copper (space group Fm-3m), vacancy-mediated potassium diffusion, on Cu's site, paired with a vacancy of Cu by RPBE on r2SCAN geometries (remark: the same calculation in r2SCAN missed its lab check on differences between solutes) → diffusion activation energy at the equilibrium vacancy concentration 1.00 eV, Ea for diffusion at constant cv 0.04 eV
bixbyite In2O3 (space group Ia-3), N on O's site next to Sn on In's site, in its lowest form at each charge by HSE06 (remark: the pair may not be bound; not checked against measurements) → hydrostatic strain-induced shift in formation energy for charge state q = +2 at ΔV/V = -1.5%, with EF at the valence band maximum 24 meV, hydrostatic strain-induced shift in formation energy for charge state q = +2 at ΔV/V = +1.5%, with EF at the valence band maximum -25 meV, E_f(ε) − E_f(0) for charge state q = +2 with EF at the VBM, biaxial strain ε = -2% in the (001) plane, most favorable orientation -152 meV, E_f(ε) − E_f(0) for charge state q = +2 with EF at the VBM, biaxial strain ε = +2% in the (001) plane, most favorable orientation -151 meV, formation enthalpy change of the defect in charge state +2 with uniaxial loading along [110] to -1% strain, preferred orientation, Fermi energy at the valence-band edge -69 meV, formation enthalpy change of the defect in charge state +2 with uniaxial loading along [110] to +1% strain, preferred orientation, Fermi energy at the valence-band edge -56 meV